DFT results

HSE06 (partly with r2SCAN force constants) + T-matrix and Boltzmann transport predicts that vanadium replacing Zn in ZnO (charge state +1, 2 unpaired electrons, free-carrier scattering neglected, defect concentration 1 × 10²⁰ cm⁻³, directionally averaged) (remark: the same calculation in r2SCAN missed its lab check on dopants that give free carriers; leaves out scattering by the defect's spin or reorientation) has a lattice thermal conductivity at 300 K (with only the defect's mass change) of 53.3 W/(m K). r2SCAN+rVV10 gives polar orthorhombic (Pca21) ZrO₂ with N on 1.56% of the anion sites and H on 1.56% of the anion sites (zero stress, Zr₃₂O₆₂NH supercell, homogeneous switching with the polar and spacer layers exchanging roles) (remark: not checked against measurements) a switching barrier of 48.5 meV per formula unit, an energy of the reversed state relative to the start, with the dopants left in place of 17.6 meV per formula unit and a spontaneous polarization (half the charge switched along c) of 53.2 μC/cm². r2SCAN+rVV10 predicts that bare GaN(10-10) following chlorine adsorption, 8.1 × 10¹⁴ cm⁻² Cl added (cell area 0.99 nm²) (remark: a rebuilt layer, which a real surface needn't reach) has a mean Bader charge before the modification (surface Ga bonded to 1 Cl of the added atoms) of 1.62 e, a mean Bader charge after the modification (surface Ga bonded to 1 Cl of the added atoms) of 1.66 e, a mean length of the intact back bonds to N before the modification (surface Ga bonded to 1 Cl of the added atoms) of 1.909 Å and a mean length of the intact back bonds to N after the modification (surface Ga bonded to 1 Cl of the added atoms) of 1.901 Å. HSE06 on r2SCAN geometries gives an O atom (bonded to 2 In and 1 Zn; 3.30 Å from the defect) at an O vacancy holding one H (charge -1; as H on metal; the missing O was bonded to 3 In and 1 Zn; nearest metals In at 1.8 Å, In at 2.3 Å, Zn at 2.7 Å, In at 3.7 Å and In at 3.8 Å) in amorphous In-Zn oxide (In:Zn = 2:1) (remark: such values missed their lab check; a learned potential made the glass; it may ionize in a larger cell; metals trap two of the electrons, and in HSE06 such forms are almost never as stable as charge +1) a quadrupole coupling C_Q of ¹⁷O of 4.30 MHz. PBEsol on r2SCAN geometries predicts that one impact of a neutral 25 eV Xe atom on Br-passivated 2×1 Si(100) surface with each dimer atom capped by a single Br (along the normal, straight-in line passing 0.93 Å from Br (z = +2.1 Å) and 0.70 Å from Si (z = 0), z from the top, slab at 0 K) (remark: not checked against measurements; one trajectory, not a mean) has a lasting energy change (of the relaxed slab and whatever left it, at rest, over the untouched slab and the free projectile) of 3.05 eV. optB88-vdW//rev-vdW-DF2 gives SiH₃SiH₂* on N(CH₃)₂-precovered Mo(321), 3.6 N(CH₃)₂ nm⁻² (A = 1.11 nm²) (remark: the same calculation in rev-vdW-DF2 missed its lab check on clean surfaces; an adsorbed state may be short-lived) a formation energy (against SiH4(g) and H2(g)) of -0.64 eV. rev-vdW-DF2 gives Si/Ti-terminated TiSi(210) with one Si atom 3.4 Å below the surface replaced by Ag (axes b < c < a) a height of Ag above the clean surface's top atoms of -3.31 Å, a displacement of Ag from the lattice site of 0.05 Å, a distance from Ag to the nearest Si of 2.42 Å, a distance from Ag to the nearest Ti of 2.64 Å, a Bader charge of Ag of -1.28 e and a largest displacement of a host atom of 0.16 Å. DFT-PBEsol predicts that the band of the symmetric C-H stretch of CH2 bonded to C and N (2 modes per cell) at the reacting site before the step O-H* + (O)2Hf(NEtMe)2* → (O)3Hf(NEtMe)* + HNEtMe (earlier: Hf(NEtMe)4 binds at O-H and loses NEtMe as HNEtMe, then the grafted group loses NEtMe as HNEtMe to another O-H) on amorphous SiO2 with 4.1 OH per nm² (1.5 nm² cell) (remark: not checked against measurements; one small patch, and a learned potential made the glass) has an infrared intensity (per cell, field normal to the surface) of 52 km/mol.